DFT results

## Cs5CuO2Te (space group P4/mmm)
SevenNet-0 (machine-learned potential) results
remark: without LO-TO splitting
highest zone-center phonon: 604 cm⁻¹

## FeTaTi₂ (space group P4/mmm, no. 123)
PBEsol+DMFT results
largest lasting moment of a d shell in the paramagnet: 0.196 μB
largest instantaneous moment of a d shell: 1.690 μB
mass enhancement of the quasiparticles: 1.173

## SnSiN2 (space group Ima2), at 10 GPa
B1WC results
calculated smallest direct gap: 2.044 eV

## Cd₂Mg₃O₈Zn₃ (space group Cm, no. 8)
LDA results
electron effective mass: 0.18 electron masses

## wolframite-type InO₄V, +0.8% biaxial strain in the (001) plane
r²SCAN results
hole mass (harmonic mean over directions): 1.270 m_e
energy relative to the unstrained cell: 1.052 meV/atom
mean in-plane stress, positive in tension: 2.197 GPa

## AcFeO6Br (space group P312)
PBEsol+SOC results
density of states within about 0.2 eV of the Fermi level: 0.487 states/eV per atom
largest spin moment on one atom: 1.623 μB
largest orbital moment on one atom, in size: 0.035 μB

## CuTe₈V₄ (space group F4̄3m, no. 216)
mBEEF results
remark: doubtful: it includes the strain energy of another functional's geometry
formation energy: -0.44 eV per atom

## CoPdPtSi₃ (space group P4mm, no. 99), at 10 GPa
r²SCAN results
change in volume: -4.481 %